Computed values

[DFT-r2SCAN] Sr2Au2ZnSi5 (space group Amm2), +1% uniaxial strain along [100], other dimensions held: lowest optical phonon frequency at Γ (imaginary shown as negative) = 70.01 1/cm
[DFT-r2SCAN] Cu1 In1 Sn2 (space group P4/mmm), keeping the Ag₂CuIn lattice: lowest optical phonon frequency at Γ (imaginary shown as negative) = -38.07 1/cm